Relaxed structures from a DFT study of the reaction BH2* → BH* + H* (decomposition of an adsorbed fragment; the group's H moves to a surface Si atom that is three or more bonds from its site, and its B atom bonds to a surface Si atom that is two bonds from its site) at the two atoms of one dimer (Si-BH2 and Si-H) on otherwise clean Si0.5Ge0.5(001)-2×1, strained to the lattice of Si (−2.0%)

They can include metastable forms and reference structures, such as a clean host or a free molecule. Learned potentials proposed many of the starting structures, and made any amorphous part.

A slab (BGe55H35Si57), relaxed in r2SCAN+rVV10 with the first 64 atoms held:
148
Lattice="15.3748 0 0 0 15.3748 0 0 0 22.5" pbc="T T F"
H 1.922 0.803 6.033
H 5.766 0.766 6
H 9.609 0.803 6.033
H 13.453 0.766 6
H 1.922 3.04 6.033
H 9.609 3.04 6.033
H 5.766 3.078 6
H 13.453 3.078 6
H 1.922 4.647 6.033
H 5.766 4.647 6.033
H 9.609 4.61 6
H 13.453 4.61 6
H 1.922 6.884 6.033
H 5.766 6.884 6.033
H 9.609 6.921 6
H 13.453 6.921 6
H 1.922 8.453 6
H 5.766 8.453 6
H 9.609 8.453 6
H 13.453 8.491 6.033
H 13.453 10.728 6.033
H 1.922 10.765 6
H 5.766 10.765 6
H 9.609 10.765 6
H 1.922 12.335 6.033
H 5.766 12.335 6.033
H 9.609 12.297 6
H 13.453 12.335 6.033
H 1.922 14.571 6.033
H 5.766 14.571 6.033
H 9.609 14.609 6
H 13.453 14.571 6.033
Si 1.922 1.922 7.018
Ge 5.766 1.922 7.018
Si 9.609 1.922 7.018
Ge 13.453 1.922 7.018
Si 1.922 5.766 7.018
Si 5.766 5.766 7.018
Ge 9.609 5.766 7.018
Ge 13.453 5.766 7.018
Ge 1.922 9.609 7.018
Ge 5.766 9.609 7.018
Ge 9.609 9.609 7.018
Si 13.453 9.609 7.018
Si 1.922 13.453 7.018
Si 5.766 13.453 7.018
Ge 9.609 13.453 7.018
Si 13.453 13.453 7.018
Si 0 1.922 8.424
Ge 3.844 1.922 8.424
Si 7.687 1.922 8.424
Ge 11.531 1.922 8.424
Ge 0 5.766 8.424
Si 3.844 5.766 8.424
Ge 7.687 5.766 8.424
Ge 11.531 5.766 8.424
Ge 0 9.609 8.424
Si 3.844 9.609 8.424
Si 7.687 9.609 8.424
Si 11.531 9.609 8.424
Ge 0 13.453 8.424
Ge 3.844 13.453 8.424
Si 7.687 13.453 8.424
Si 11.531 13.453 8.424
Si 15.315 0.029 9.814
Ge 7.675 3.817 9.838
Ge 15.325 3.815 9.844
Si 3.897 3.87 9.794
Si 11.591 3.85 9.84
Ge 3.815 7.682 9.806
Ge 7.669 7.715 9.842
Ge 11.55 7.713 9.839
Si 15.348 7.684 9.821
Ge 3.871 11.509 9.824
Si 7.708 11.527 9.77
Si 11.567 11.535 9.774
Si 15.37 11.534 9.812
Si 7.668 15.373 9.796
Ge 11.534 15.339 9.871
Ge 3.835 15.371 9.879
Si 1.845 0.025 11.147
Ge 1.975 3.81 11.142
Si 1.869 7.711 11.144
Si 1.909 11.511 11.117
Si 9.636 11.535 11.084
Ge 9.651 3.815 11.192
Si 9.609 7.716 11.17
Si 9.545 15.331 11.181
Si 13.461 0.008 11.3
Ge 5.756 3.842 11.33
Si 13.438 3.832 11.313
Ge 5.722 7.683 11.305
Ge 13.483 7.707 11.318
Ge 5.828 11.551 11.266
Ge 13.477 11.551 11.268
Ge 5.793 15.361 11.33
Si 9.762 9.643 12.437
Si 1.919 1.893 12.523
Si 9.592 1.863 12.531
Ge 1.911 5.781 12.536
Si 1.928 9.626 12.463
Ge 1.9 13.444 12.496
Si 9.564 13.393 12.499
Ge 9.632 5.808 12.566
Si 13.432 1.923 12.689
Ge 5.708 9.626 12.734
Si 13.522 9.641 12.724
Si 13.486 13.486 12.704
Ge 5.721 1.915 12.825
Ge 13.475 5.743 12.791
Ge 5.744 5.782 12.824
Ge 5.797 13.426 12.836
Si 7.848 9.603 13.773
Ge 0.036 1.877 14.036
Si 0.125 9.556 13.988
Si 3.688 9.707 14.044
Ge 11.531 9.703 14.03
Ge 11.467 13.303 13.983
Ge 7.791 1.767 14.131
Si 3.681 1.994 14.083
Ge 11.463 2.053 14.068
Si 0.088 5.921 14.124
Si 3.737 13.275 14.079
Si 7.833 13.461 14.134
Si 0.036 13.58 14.071
Ge 3.748 5.632 14.221
Ge 11.453 5.72 14.166
Ge 7.759 5.912 14.212
Si 2.802 7.699 14.815
Si 0.95 11.58 14.777
Si 0.948 3.901 14.85
Ge 2.844 15.308 14.884
Ge 10.554 15.344 14.868
Ge 8.763 3.834 15.016
Si 8.709 11.432 14.983
Si 10.952 7.763 15.269
Si 8.576 7.884 15.325
Si 0.578 7.78 15.517
Si 8.279 15.275 15.624
Ge 0.465 0.007 15.687
Si 11.064 3.845 15.65
Ge 3.223 11.493 15.669
Ge 11.072 11.516 15.68
Ge 3.207 3.739 15.756
B 7.686 9.582 15.893
H 6.508 9.682 16.069
H 8.422 10.302 16.583
H 11.449 7.84 16.675

A slab (BGe55H35Si57), relaxed in r2SCAN+rVV10 with the first 64 atoms held:
148
Lattice="15.3748 0 0 0 15.3748 0 0 0 22.5" pbc="T T F"
H 1.922 0.803 6.033
H 5.766 0.766 6
H 9.609 0.803 6.033
H 13.453 0.766 6
H 1.922 3.04 6.033
H 9.609 3.04 6.033
H 5.766 3.078 6
H 13.453 3.078 6
H 1.922 4.647 6.033
H 5.766 4.647 6.033
H 9.609 4.61 6
H 13.453 4.61 6
H 1.922 6.884 6.033
H 5.766 6.884 6.033
H 9.609 6.921 6
H 13.453 6.921 6
H 1.922 8.453 6
H 5.766 8.453 6
H 9.609 8.453 6
H 13.453 8.491 6.033
H 13.453 10.728 6.033
H 1.922 10.765 6
H 5.766 10.765 6
H 9.609 10.765 6
H 1.922 12.335 6.033
H 5.766 12.335 6.033
H 9.609 12.297 6
H 13.453 12.335 6.033
H 1.922 14.571 6.033
H 5.766 14.571 6.033
H 9.609 14.609 6
H 13.453 14.571 6.033
Si 1.922 1.922 7.018
Ge 5.766 1.922 7.018
Si 9.609 1.922 7.018
Ge 13.453 1.922 7.018
Si 1.922 5.766 7.018
Si 5.766 5.766 7.018
Ge 9.609 5.766 7.018
Ge 13.453 5.766 7.018
Ge 1.922 9.609 7.018
Ge 5.766 9.609 7.018
Ge 9.609 9.609 7.018
Si 13.453 9.609 7.018
Si 1.922 13.453 7.018
Si 5.766 13.453 7.018
Ge 9.609 13.453 7.018
Si 13.453 13.453 7.018
Si 0 1.922 8.424
Ge 3.844 1.922 8.424
Si 7.687 1.922 8.424
Ge 11.531 1.922 8.424
Ge 0 5.766 8.424
Si 3.844 5.766 8.424
Ge 7.687 5.766 8.424
Ge 11.531 5.766 8.424
Ge 0 9.609 8.424
Si 3.844 9.609 8.424
Si 7.687 9.609 8.424
Si 11.531 9.609 8.424
Ge 0 13.453 8.424
Ge 3.844 13.453 8.424
Si 7.687 13.453 8.424
Si 11.531 13.453 8.424
Si 7.687 -0.001 9.789
Si 15.33 0.029 9.812
Ge 7.651 3.818 9.847
Si 11.572 3.848 9.836
Ge 15.297 3.813 9.837
Si 3.865 3.872 9.801
Si -0.001 7.686 9.822
Ge 3.85 7.685 9.795
Ge 7.696 7.717 9.835
Ge 11.577 7.712 9.849
Ge 3.843 11.509 9.832
Si 7.688 11.528 9.781
Si 11.549 11.533 9.767
Si 15.354 11.532 9.812
Ge 3.865 -0.001 9.868
Ge 11.552 15.337 9.88
Si 1.877 0.035 11.121
Ge 1.928 3.816 11.146
Si 1.913 7.722 11.125
Si 1.877 11.514 11.135
Si 9.622 11.534 11.085
Ge 9.635 3.815 11.192
Si 9.629 7.714 11.171
Si 9.558 15.33 11.183
Ge 5.72 3.847 11.341
Si 13.413 3.821 11.308
Ge 5.758 7.69 11.293
Ge 13.521 7.696 11.335
Ge 13.45 11.539 11.256
Ge 5.795 11.559 11.283
Ge 5.823 15.369 11.319
Si 13.489 15.371 11.314
Si 9.764 9.643 12.438
Si 1.923 1.887 12.513
Si 9.591 1.863 12.532
Ge 1.911 5.803 12.516
Si 1.926 9.616 12.474
Si 9.559 13.391 12.501
Ge 1.899 13.474 12.479
Ge 9.638 5.806 12.569
Si 13.428 1.913 12.696
Ge 5.709 9.623 12.742
Si 13.525 9.638 12.729
Si 13.481 13.461 12.707
Ge 5.716 1.915 12.828
Ge 13.486 5.721 12.798
Ge 5.754 5.799 12.822
Ge 5.788 13.446 12.84
Si 7.851 9.599 13.775
Ge 0.041 2.044 14.03
Si 0.124 9.708 14.003
Ge 11.532 9.705 14.031
Si 0.047 13.278 14.038
Ge 11.462 13.293 13.985
Si 3.674 1.768 14.076
Ge 7.788 1.767 14.131
Ge 11.459 2.051 14.072
Si 0.11 5.639 14.124
Si 3.69 9.502 14.059
Si 7.825 13.465 14.134
Si 3.723 13.619 14.075
Ge 11.46 5.71 14.169
Ge 3.737 5.945 14.177
Ge 7.766 5.918 14.213
Si 0.964 7.69 14.806
Ge 2.825 11.568 14.842
Ge 2.82 3.831 14.912
Ge 0.903 15.319 14.9
Ge 10.556 15.338 14.869
Ge 8.755 3.834 15.02
Si 8.699 11.433 14.985
Si 10.965 7.759 15.268
Si 8.589 7.883 15.329
Si 0.526 11.492 15.524
Si 0.525 3.838 15.604
Si 3.165 7.791 15.619
Si 8.281 15.276 15.621
Si 11.057 3.842 15.657
Ge 11.061 11.512 15.684
Ge 3.281 15.371 15.724
B 7.686 9.573 15.895
H 6.506 9.657 16.066
H 8.41 10.305 16.586
H 11.466 7.836 16.672

A slab (BGe55H35Si57), relaxed in r2SCAN+rVV10 with the first 64 atoms held:
148
Lattice="15.3748 0 0 0 15.3748 0 0 0 22.5" pbc="T T F"
H 1.922 0.803 6.033
H 5.766 0.766 6
H 9.609 0.803 6.033
H 13.453 0.766 6
H 1.922 3.04 6.033
H 9.609 3.04 6.033
H 5.766 3.078 6
H 13.453 3.078 6
H 1.922 4.647 6.033
H 5.766 4.647 6.033
H 9.609 4.61 6
H 13.453 4.61 6
H 1.922 6.884 6.033
H 5.766 6.884 6.033
H 9.609 6.921 6
H 13.453 6.921 6
H 1.922 8.453 6
H 5.766 8.453 6
H 9.609 8.453 6
H 13.453 8.491 6.033
H 13.453 10.728 6.033
H 1.922 10.765 6
H 5.766 10.765 6
H 9.609 10.765 6
H 1.922 12.335 6.033
H 5.766 12.335 6.033
H 9.609 12.297 6
H 13.453 12.335 6.033
H 1.922 14.571 6.033
H 5.766 14.571 6.033
H 9.609 14.609 6
H 13.453 14.571 6.033
Si 1.922 1.922 7.018
Ge 5.766 1.922 7.018
Si 9.609 1.922 7.018
Ge 13.453 1.922 7.018
Si 1.922 5.766 7.018
Si 5.766 5.766 7.018
Ge 9.609 5.766 7.018
Ge 13.453 5.766 7.018
Ge 1.922 9.609 7.018
Ge 5.766 9.609 7.018
Ge 9.609 9.609 7.018
Si 13.453 9.609 7.018
Si 1.922 13.453 7.018
Si 5.766 13.453 7.018
Ge 9.609 13.453 7.018
Si 13.453 13.453 7.018
Si 0 1.922 8.424
Ge 3.844 1.922 8.424
Si 7.687 1.922 8.424
Ge 11.531 1.922 8.424
Ge 0 5.766 8.424
Si 3.844 5.766 8.424
Ge 7.687 5.766 8.424
Ge 11.531 5.766 8.424
Ge 0 9.609 8.424
Si 3.844 9.609 8.424
Si 7.687 9.609 8.424
Si 11.531 9.609 8.424
Ge 0 13.453 8.424
Ge 3.844 13.453 8.424
Si 7.687 13.453 8.424
Si 11.531 13.453 8.424
Si 7.675 -0.001 9.791
Si 15.318 0.027 9.811
Ge 7.658 3.818 9.838
Si 11.576 3.849 9.84
Ge 15.322 3.815 9.846
Si 3.891 3.87 9.792
Ge 3.834 7.681 9.811
Ge 11.563 7.715 9.835
Si 15.363 7.687 9.816
Ge 3.856 11.508 9.819
Si 7.701 11.527 9.768
Si 11.558 11.538 9.779
Si 15.354 11.536 9.818
Ge 7.687 7.713 9.853
Ge 11.545 15.339 9.869
Ge 3.836 15.371 9.881
Si 1.845 0.025 11.149
Ge 1.972 3.81 11.143
Si 1.883 7.712 11.14
Si 1.898 11.511 11.117
Si 9.622 11.549 11.088
Ge 9.632 3.814 11.192
Si 9.638 7.722 11.181
Si 9.554 15.343 11.171
Si 13.473 0.001 11.301
Ge 5.739 3.845 11.333
Si 13.426 3.822 11.306
Ge 5.74 7.664 11.322
Ge 13.5 7.722 11.306
Ge 5.815 11.533 11.252
Ge 13.46 11.564 11.286
Ge 5.805 15.367 11.322
Si 9.771 9.661 12.444
Si 1.922 1.893 12.524
Si 9.598 1.863 12.534
Ge 1.917 5.785 12.535
Si 1.928 9.626 12.46
Ge 1.887 13.442 12.498
Si 9.604 13.417 12.498
Ge 9.578 5.805 12.573
Si 13.431 1.92 12.684
Ge 5.709 9.621 12.736
Si 13.521 9.643 12.729
Si 13.446 13.496 12.736
Ge 5.729 1.909 12.822
Ge 13.506 5.748 12.754
Ge 5.765 13.418 12.801
Ge 5.774 5.767 12.854
Si 7.85 9.555 13.772
Ge 0.034 1.874 14.033
Si 0.128 9.559 13.986
Si 3.686 9.701 14.042
Ge 11.535 9.733 14.046
Ge 11.419 13.444 14.041
Ge 11.464 1.818 14.058
Si 3.688 1.992 14.081
Ge 7.794 1.975 14.146
Ge 11.503 5.827 14.13
Si 0.095 5.926 14.121
Si 3.727 13.268 14.079
Si 7.792 13.328 14.101
Si 0.02 13.583 14.074
Ge 3.757 5.626 14.218
Ge 7.794 5.743 14.251
Si 0.943 3.898 14.845
Si 2.804 7.69 14.814
Si 0.947 11.586 14.775
Si 10.544 3.827 14.88
Ge 2.85 15.308 14.883
Si 8.772 15.306 14.88
Si 8.768 11.372 14.998
Si 8.499 7.824 15.291
Si 10.875 7.806 15.276
Si 0.578 7.784 15.519
Ge 0.469 0.008 15.686
Ge 3.22 11.485 15.668
Ge 11.111 11.574 15.673
Ge 11.047 15.316 15.677
Ge 3.2 3.738 15.751
Ge 8.303 3.813 15.809
B 7.704 9.581 15.894
H 6.534 9.736 16.085
H 8.489 10.206 16.609
H 11.401 7.825 16.672

A slab (BGe55H35Si57), relaxed in r2SCAN+rVV10 with the first 64 atoms held:
148
Lattice="15.3748 0 0 0 15.3748 0 0 0 22.5" pbc="T T F"
H 1.922 0.803 6.033
H 5.766 0.766 6
H 9.609 0.803 6.033
H 13.453 0.766 6
H 1.922 3.04 6.033
H 9.609 3.04 6.033
H 5.766 3.078 6
H 13.453 3.078 6
H 1.922 4.647 6.033
H 5.766 4.647 6.033
H 9.609 4.61 6
H 13.453 4.61 6
H 1.922 6.884 6.033
H 5.766 6.884 6.033
H 9.609 6.921 6
H 13.453 6.921 6
H 1.922 8.453 6
H 5.766 8.453 6
H 9.609 8.453 6
H 13.453 8.491 6.033
H 13.453 10.728 6.033
H 1.922 10.765 6
H 5.766 10.765 6
H 9.609 10.765 6
H 1.922 12.335 6.033
H 5.766 12.335 6.033
H 9.609 12.297 6
H 13.453 12.335 6.033
H 1.922 14.571 6.033
H 5.766 14.571 6.033
H 9.609 14.609 6
H 13.453 14.571 6.033
Si 1.922 1.922 7.018
Ge 5.766 1.922 7.018
Si 9.609 1.922 7.018
Ge 13.453 1.922 7.018
Si 1.922 5.766 7.018
Si 5.766 5.766 7.018
Ge 9.609 5.766 7.018
Ge 13.453 5.766 7.018
Ge 1.922 9.609 7.018
Ge 5.766 9.609 7.018
Ge 9.609 9.609 7.018
Si 13.453 9.609 7.018
Si 1.922 13.453 7.018
Si 5.766 13.453 7.018
Ge 9.609 13.453 7.018
Si 13.453 13.453 7.018
Si 0 1.922 8.424
Ge 3.844 1.922 8.424
Si 7.687 1.922 8.424
Ge 11.531 1.922 8.424
Ge 0 5.766 8.424
Si 3.844 5.766 8.424
Ge 7.687 5.766 8.424
Ge 11.531 5.766 8.424
Ge 0 9.609 8.424
Si 3.844 9.609 8.424
Si 7.687 9.609 8.424
Si 11.531 9.609 8.424
Ge 0 13.453 8.424
Ge 3.844 13.453 8.424
Si 7.687 13.453 8.424
Si 11.531 13.453 8.424
Si 15.317 0.028 9.816
Ge 7.659 3.817 9.836
Si 11.549 3.846 9.836
Ge 15.305 3.816 9.845
Si 3.885 3.878 9.81
Ge 3.866 7.679 9.796
Ge 7.7 7.712 9.849
Ge 11.555 7.71 9.824
Si 15.366 7.687 9.805
Ge 3.859 11.506 9.825
Si 7.702 11.532 9.763
Si 11.542 11.544 9.771
Si 15.354 11.535 9.824
Si 7.684 15.372 9.796
Ge 11.539 15.335 9.877
Ge 3.851 15.369 9.895
Si 1.904 7.731 11.097
Si 1.898 11.517 11.134
Si 9.616 11.567 11.087
Si 1.846 0.039 11.155
Ge 1.941 3.818 11.163
Ge 9.62 3.829 11.212
Si 9.647 7.731 11.182
Ge 5.82 11.544 11.248
Si 9.554 15.327 11.193
Ge 5.748 3.844 11.34
Si 13.401 3.795 11.289
Ge 5.76 7.657 11.32
Ge 13.5 7.721 11.279
Ge 13.444 11.578 11.265
Ge 5.824 15.348 11.344
Si 13.473 15.365 11.308
Si 9.732 9.675 12.422
Si 9.594 1.864 12.527
Ge 1.999 5.844 12.516
Si 2.001 9.604 12.462
Si 9.588 13.408 12.539
Ge 1.906 13.456 12.512
Si 1.918 1.899 12.56
Ge 9.564 5.826 12.593
Si 13.413 1.908 12.691
Ge 13.429 5.736 12.702
Ge 5.763 9.625 12.708
Si 13.446 9.645 12.682
Si 13.429 13.484 12.749
Ge 5.758 1.905 12.827
Ge 5.837 13.4 12.842
Ge 5.833 5.762 12.86
Si 7.872 9.597 13.762
Si 0.065 9.652 13.906
Si 0.041 5.714 14.029
Si 3.758 9.693 14.027
Ge 11.486 9.767 14.026
Ge 0.004 1.798 14.072
Ge 11.448 1.81 14.06
Si 3.715 1.992 14.087
Si 3.767 13.292 14.072
Ge 11.413 13.419 14.069
Si 0.02 13.541 14.073
Ge 7.819 1.944 14.156
Ge 3.788 5.678 14.168
Ge 11.48 5.842 14.156
Si 7.841 13.203 14.197
Ge 7.818 5.8 14.315
Si 0.936 7.695 14.75
Si 1.044 3.77 14.827
Si 1.046 11.588 14.771
Si 10.537 3.824 14.885
Si 8.756 15.244 14.899
Ge 2.875 15.312 14.903
Si 3.258 7.744 15.237
Si 10.859 7.843 15.277
Si 8.484 7.919 15.36
Si 8.681 11.291 15.361
Ge 3.301 11.483 15.64
Ge 3.279 3.779 15.72
Ge 11.122 11.557 15.704
Ge 0.486 15.316 15.702
Ge 11.035 15.314 15.68
Ge 8.307 3.806 15.812
B 7.663 9.674 15.884
H 6.471 9.706 16.035
H 11.443 7.869 16.65
H 3.485 7.845 16.707

A slab (BGe55H35Si57), relaxed in r2SCAN+rVV10 with the first 64 atoms held:
148
Lattice="15.3748 0 0 0 15.3748 0 0 0 22.5" pbc="T T F"
H 1.922 0.803 6.033
H 5.766 0.766 6
H 9.609 0.803 6.033
H 13.453 0.766 6
H 1.922 3.04 6.033
H 9.609 3.04 6.033
H 5.766 3.078 6
H 13.453 3.078 6
H 1.922 4.647 6.033
H 5.766 4.647 6.033
H 9.609 4.61 6
H 13.453 4.61 6
H 1.922 6.884 6.033
H 5.766 6.884 6.033
H 9.609 6.922 6
H 13.453 6.922 6
H 1.922 8.453 6
H 5.766 8.453 6
H 9.609 8.453 6
H 13.453 8.491 6.033
H 13.453 10.728 6.033
H 1.922 10.765 6
H 5.766 10.765 6
H 9.609 10.765 6
H 1.922 12.335 6.033
H 5.766 12.335 6.033
H 9.609 12.297 6
H 13.453 12.335 6.033
H 1.922 14.571 6.033
H 5.766 14.571 6.033
H 9.609 14.609 6
H 13.453 14.571 6.033
Si 1.922 1.922 7.018
Ge 5.766 1.922 7.018
Si 9.609 1.922 7.018
Ge 13.453 1.922 7.018
Si 1.922 5.766 7.018
Si 5.766 5.766 7.018
Ge 9.609 5.766 7.018
Ge 13.453 5.766 7.018
Ge 1.922 9.609 7.018
Ge 5.766 9.609 7.018
Ge 9.609 9.609 7.018
Si 13.453 9.609 7.018
Si 1.922 13.453 7.018
Si 5.766 13.453 7.018
Ge 9.609 13.453 7.018
Si 13.453 13.453 7.018
Si 0 1.922 8.424
Ge 3.844 1.922 8.424
Si 7.687 1.922 8.424
Ge 11.531 1.922 8.424
Ge 0 5.766 8.424
Si 3.844 5.766 8.424
Ge 7.687 5.766 8.424
Ge 11.531 5.766 8.424
Ge 0 9.609 8.424
Si 3.844 9.609 8.424
Si 7.687 9.609 8.424
Si 11.531 9.609 8.424
Ge 0 13.453 8.424
Ge 3.844 13.453 8.424
Si 7.687 13.453 8.424
Si 11.531 13.453 8.424
Si 7.673 0.004 9.787
Si 15.31 0.027 9.813
Ge 7.668 3.82 9.832
Si 11.613 3.832 9.817
Ge 15.329 3.815 9.849
Si 3.891 3.87 9.785
Ge 3.839 7.687 9.823
Ge 7.673 7.71 9.85
Ge 11.563 7.731 9.833
Si 15.357 7.687 9.823
Ge 3.863 11.501 9.832
Si 7.697 11.526 9.776
Si 11.54 11.528 9.791
Si 15.345 11.535 9.821
Ge 3.821 -0.001 9.874
Ge 11.542 15.348 9.867
Ge 1.981 3.812 11.146
Ge 9.671 3.771 11.134
Si 1.88 7.709 11.146
Si 1.891 11.508 11.116
Si 9.603 11.512 11.118
Si 1.837 0.023 11.151
Si 9.55 0 11.167
Si 9.625 7.741 11.159
Si 13.466 0.003 11.307
Si 13.439 3.817 11.316
Ge 5.741 3.857 11.315
Ge 5.748 7.683 11.349
Ge 13.491 7.724 11.318
Ge 5.825 11.514 11.282
Ge 13.447 11.56 11.292
Ge 5.791 15.365 11.3
Ge 9.836 5.776 12.418
Si 9.638 13.433 12.448
Si 1.905 1.894 12.524
Ge 1.963 5.782 12.546
Si 1.892 9.625 12.463
Si 9.604 9.624 12.524
Ge 1.889 13.439 12.497
Si 9.589 1.886 12.56
Si 13.407 1.913 12.7
Si 13.468 9.646 12.749
Si 13.447 13.492 12.741
Ge 5.681 1.915 12.785
Ge 13.529 5.748 12.763
Ge 5.734 9.619 12.817
Ge 5.758 13.431 12.784
Ge 5.794 5.763 12.851
Ge 8.002 5.762 13.905
Ge 0.021 1.87 14.039
Si 0.09 9.552 13.997
Si 3.657 9.702 14.028
Ge 11.447 9.686 14.047
Si 7.826 13.422 14.007
Ge 11.414 13.469 14.049
Ge 11.428 1.857 14.067
Si 3.669 1.992 14.078
Ge 7.711 1.987 14.142
Ge 11.529 5.784 14.141
Si 0.124 5.917 14.117
Si 7.771 9.544 14.094
Si 3.729 13.268 14.081
Si 0.023 13.576 14.073
Ge 3.793 5.631 14.259
Si 0.954 3.888 14.848
Si 2.802 7.693 14.824
Si 0.935 11.574 14.778
Si 8.823 11.495 14.86
Ge 2.844 15.304 14.883
Si 8.805 15.365 14.871
Si 10.91 3.809 15.317
Si 10.873 7.761 15.301
Si 8.483 7.704 15.406
Si 0.574 7.774 15.519
Ge 8.464 3.848 15.621
Ge 0.466 0.002 15.688
Ge 3.209 11.48 15.665
Ge 11.085 11.569 15.661
Ge 11.064 15.343 15.674
Ge 3.211 3.726 15.764
B 8.29 5.853 16.069
H 9.41 5.818 16.51
H 11.528 3.789 16.676
H 11.424 7.774 16.688

A slab (BGe55H35Si57), relaxed in r2SCAN+rVV10 with the first 64 atoms held:
148
Lattice="15.3748 0 0 0 15.3748 0 0 0 22.5" pbc="T T F"
H 1.922 0.803 6.033
H 5.766 0.766 6
H 9.609 0.803 6.033
H 13.453 0.766 6
H 1.922 3.04 6.033
H 9.609 3.04 6.033
H 5.766 3.078 6
H 13.453 3.078 6
H 1.922 4.647 6.033
H 5.766 4.647 6.033
H 9.609 4.61 6
H 13.453 4.61 6
H 1.922 6.884 6.033
H 5.766 6.884 6.033
H 9.609 6.922 6
H 13.453 6.922 6
H 1.922 8.453 6
H 5.766 8.453 6
H 9.609 8.453 6
H 13.453 8.491 6.033
H 13.453 10.728 6.033
H 1.922 10.765 6
H 5.766 10.765 6
H 9.609 10.765 6
H 1.922 12.335 6.033
H 5.766 12.335 6.033
H 9.609 12.297 6
H 13.453 12.335 6.033
H 1.922 14.571 6.033
H 5.766 14.571 6.033
H 9.609 14.609 6
H 13.453 14.571 6.033
Si 1.922 1.922 7.018
Ge 5.766 1.922 7.018
Si 9.609 1.922 7.018
Ge 13.453 1.922 7.018
Si 1.922 5.766 7.018
Si 5.766 5.766 7.018
Ge 9.609 5.766 7.018
Ge 13.453 5.766 7.018
Ge 1.922 9.609 7.018
Ge 5.766 9.609 7.018
Ge 9.609 9.609 7.018
Si 13.453 9.609 7.018
Si 1.922 13.453 7.018
Si 5.766 13.453 7.018
Ge 9.609 13.453 7.018
Si 13.453 13.453 7.018
Si 0 1.922 8.424
Ge 3.844 1.922 8.424
Si 7.687 1.922 8.424
Ge 11.531 1.922 8.424
Ge 0 5.766 8.424
Si 3.844 5.766 8.424
Ge 7.687 5.766 8.424
Ge 11.531 5.766 8.424
Ge 0 9.609 8.424
Si 3.844 9.609 8.424
Si 7.687 9.609 8.424
Si 11.531 9.609 8.424
Ge 0 13.453 8.424
Ge 3.844 13.453 8.424
Si 7.687 13.453 8.424
Si 11.531 13.453 8.424
Si 7.679 0.005 9.795
Si 15.317 0.028 9.815
Ge 7.664 3.818 9.825
Si 11.603 3.832 9.82
Ge 15.326 3.812 9.842
Si 3.868 3.858 9.768
Ge 3.82 7.697 9.807
Ge 7.669 7.713 9.843
Ge 11.556 7.731 9.834
Si 15.357 7.69 9.817
Ge 3.88 11.498 9.842
Si 7.704 11.524 9.784
Si 11.542 11.525 9.798
Si 15.351 11.534 9.824
Ge 3.84 0.003 9.885
Ge 11.543 15.351 9.874
Ge 1.972 3.81 11.144
Ge 9.659 3.769 11.14
Si 1.875 7.714 11.145
Si 1.9 11.51 11.117
Si 9.607 11.509 11.136
Si 1.847 0.024 11.151
Si 9.552 0.005 11.186
Si 9.615 7.748 11.16
Ge 5.812 0.004 11.331
Si 13.471 0.002 11.31
Ge 5.715 3.816 11.27
Si 13.441 3.81 11.306
Ge 5.726 7.724 11.31
Ge 13.494 7.73 11.307
Ge 5.845 11.504 11.309
Ge 13.452 11.554 11.297
Ge 9.797 5.78 12.423
Si 1.916 1.893 12.525
Ge 1.957 5.784 12.538
Si 1.904 9.628 12.465
Si 9.599 9.616 12.548
Ge 1.901 13.441 12.499
Si 9.641 13.434 12.46
Si 9.582 1.896 12.587
Si 13.417 1.913 12.703
Ge 13.562 5.747 12.73
Ge 5.706 5.759 12.704
Si 13.458 13.49 12.741
Ge 5.725 1.937 12.833
Si 13.474 9.638 12.758
Ge 5.776 13.432 12.802
Ge 5.775 9.603 12.861
Ge 7.852 5.76 13.771
Ge 0.032 1.865 14.041
Si 0.101 9.547 14
Si 3.673 9.703 14.032
Si 7.843 13.431 14.033
Ge 11.428 13.467 14.049
Ge 11.437 1.868 14.07
Si 3.681 1.998 14.081
Ge 11.557 5.777 14.072
Si 0.129 5.912 14.113
Ge 11.449 9.663 14.06
Si 3.739 13.271 14.086
Si 0.034 13.573 14.073
Ge 7.753 2.065 14.246
Ge 3.801 5.633 14.23
Si 7.814 9.49 14.183
Si 0.962 3.885 14.844
Si 2.815 7.692 14.812
Si 0.942 11.57 14.782
Si 8.813 0.014 14.906
Si 8.838 11.489 14.887
Ge 2.855 15.309 14.888
Si 10.956 3.853 15.29
Si 10.91 7.696 15.284
Si 8.54 7.539 15.364
Si 0.588 7.765 15.518
Ge 8.549 4.049 15.571
Ge 3.216 11.48 15.667
Ge 11.105 11.563 15.653
Ge 11.083 15.344 15.664
Ge 0.475 15.373 15.69
Ge 3.223 3.741 15.755
B 7.614 5.865 15.928
H 6.435 5.838 16.13
H 11.573 3.844 16.649
H 11.46 7.703 16.671
